First-principles data

1. regular Si-O bonding site near the all-amorphous interface of HfO2 on SiO2, 1.3 Å into the amorphous SiO2 from interface 1, total charge 0, reaction: Si-O + H2O → Si-OH + H-O: r2SCAN+rVV10 (remark: one path at one site in one model; not checked against measurements) formation energy of the initial state from the neutral site and gas-phase H2O -0.59 eV, energy at the top of the minimum-energy path relative to the unreacted neutral site and isolated H2O 2.92 eV, energy of the final state with respect to the neutral site plus free H2O 1.96 eV
2. a regular As-As bond near the interface of Al2O3 on As-terminated In0.5Ga0.5As(001), 1.2 Å into the In0.5Ga0.5As from interface 1, the upper As-terminated (001) face of In0.5Ga0.5As against Al2O3, total charge 0, reaction: among the atoms of As-As + H2O, a step that breaks As-Al and O-H and forms As-H: r2SCAN (remark: one path at one site in one model; not checked against measurements) formation energy of the initial state from the neutral site and gas-phase H2O -0.22 eV, energy of the final state with respect to the neutral site plus free H2O -0.80 eV
3. a regular Hf-O bond near the interface of amorphous HfO2 on monolayer WSe2, 2.4 Å into the amorphous HfO2 from interface 1, total charge 0, reaction: Hf-O + H2O → Hf-OH + H-O: HISS (remark: one path at one site in one model; not checked against measurements) formation energy of the initial state from the neutral site and gas-phase H2O -0.44 eV, energy at the top of the minimum-energy path relative to the unreacted neutral site and isolated H2O 0.63 eV
4. regular In-O bonding site near the all-amorphous interface of Al2O3 on InGaZn4O7, 2.0 Å into the amorphous InGaZn4O7 from interface 2, total charge 0, reaction: In-O + H2O → In-OH + H-O: RPBE (remark: one path at one site in one model; not checked against measurements) formation energy of the initial state from the neutral site and gas-phase H2O 1.16 eV, energy of the final state with respect to the neutral site plus free H2O 1.61 eV
5. regular Al-Sn bond near the interface of amorphous Al2O3 on SnO(001), 0.7 Å into the SnO from interface 1, total charge 0, reaction: Al-Sn + H2O → Al-OH + H-Sn: RPBE (remark: one path at one site in one model; an end point may not be fully relaxed; the reactants have a lower arrangement; not checked against measurements) formation energy of the initial state from the neutral site and gas-phase H2O 0.28 eV
6. O vacancy near the interface of SiO2 on Si0.75Ge0.25(001) at the in-plane lattice constant of Si, 2.0 Å into the amorphous SiO2 from interface 1, total charge 0, reaction: Si-Si + H2O → Si-OH + H-Si: RPBE (remark: one path at one site in one model; not checked against measurements) formation energy of the initial state from the neutral site and gas-phase H2O 0.59 eV, energy at the top of the minimum-energy path relative to the unreacted neutral site and isolated H2O 1.72 eV, energy of the final state with respect to the neutral site plus free H2O -0.14 eV
7. a regular Zn-O bond near the interface of amorphous Al2O3 on amorphous InGa3Zn2O8, 0.5 Å into the amorphous InGa3Zn2O8 from interface 2, total charge 0, reaction: among the atoms of Zn-O + H2O, a step that breaks O-Al, Al-O and O-H and forms In-O, O-Al and O-H: r2SCAN (remark: one path at one site in one model; not checked against measurements) formation energy of the initial state from the neutral site and gas-phase H2O 0.03 eV, energy of the final state with respect to the neutral site plus free H2O 0.25 eV
8. missing O atom near the interface of a Si4O5N2 film on Si(001), 4.7 Å into the amorphous Si4O5N2 from interface 1, total charge 0, reaction: among the atoms of Si-Si + H2O, a step that breaks O-H and forms Si-H: r2SCAN (remark: one path at one site in one model; may include a change elsewhere in the stack; not checked against measurements) formation energy of the initial state from the neutral site and gas-phase H2O -0.05 eV, energy of the final state with respect to the neutral site plus free H2O -3.40 eV
9. V_O near the SiO2/4H-SiC interface, polar (0001) and (000-1) faces, 0.9 Å into the amorphous SiO2 from interface 1, the Si face, (0001), of 4H-SiC against SiO2, total charge 0, reaction: Si-Si + H2O → Si-OH + H-Si: HSE06 (remark: one path at one site in one model; the bonds that change differ from those named; an end point may not be fully relaxed; not checked against measurements) formation energy of the initial state from the neutral site and gas-phase H2O -0.15 eV, energy of the final state with respect to the neutral site plus free H2O -0.42 eV
10. regular In-O bonding site near the all-amorphous interface of Al2O3 on InGaZnO4, 2.0 Å into the amorphous InGaZnO4 from interface 1, total charge 0, reaction: In-O + H2O → In-OH + H-O: r2SCAN (remark: one path at one site in one model; the bonds that change differ from those named; not checked against measurements) formation energy of the initial state from the neutral site and gas-phase H2O -0.24 eV, energy at the top of the minimum-energy path relative to the unreacted neutral site and isolated H2O 0.02 eV, energy of the final state with respect to the neutral site plus free H2O -0.40 eV
11. regular Zn-O bonding site near the all-amorphous interface of HfO2 on InGaZn4O7, 1.9 Å into the amorphous InGaZn4O7 from interface 2, total charge 0, reaction: Zn-O + H2O → Zn-OH + H-O: RPBE (remark: one path at one site in one model; not checked against measurements) formation energy of the initial state from the neutral site and gas-phase H2O 0.43 eV, energy at the top of the minimum-energy path relative to the unreacted neutral site and isolated H2O 1.31 eV, energy of the final state with respect to the neutral site plus free H2O 0.99 eV
12. non-defect Si–Si bond near the interface of Si(001) covered by SiO2, 0.2 Å into the amorphous SiO2 from interface 2, total charge 0, reaction: Si-Si + H2O → Si-OH + H-Si: r2SCAN+rVV10 (remark: one path at one site in one model; the bonds that change differ from those named; an end point may not be fully relaxed; not checked against measurements) formation energy of the initial state from the neutral site and gas-phase H2O -0.38 eV, energy at the top of the minimum-energy path relative to the unreacted neutral site and isolated H2O 1.86 eV, energy of the final state with respect to the neutral site plus free H2O -0.03 eV
13. regular Al-O bonding site near the all-amorphous interface of Al2O3 on In3GaZn2O8, 2.8 Å into the amorphous Al2O3 from interface 2, total charge 0, reaction: Al-O + H2O → Al-OH + H-O: r2SCAN+rVV10 (remark: one path at one site in one model; the bonds that change differ from those named; may include a change elsewhere in the stack; not checked against measurements) formation energy of the initial state from the neutral site and gas-phase H2O -0.40 eV, energy at the top of the minimum-energy path relative to the unreacted neutral site and isolated H2O 0.12 eV, energy of the final state with respect to the neutral site plus free H2O -0.06 eV
14. a regular Ga-O bond near the interface of amorphous HfO2 on amorphous InGa3Zn2O8, 2.2 Å into the amorphous InGa3Zn2O8 from interface 1, total charge 0, reaction: Ga-O + H2O → Ga-OH + H-O: HSE06 (remark: one path at one site in one model; an end point may not be fully relaxed; may include a change elsewhere in the stack; not checked against measurements) formation energy of the initial state from the neutral site and gas-phase H2O 0.03 eV, energy at the top of the minimum-energy path relative to the unreacted neutral site and isolated H2O 0.58 eV, energy of the final state with respect to the neutral site plus free H2O 0.07 eV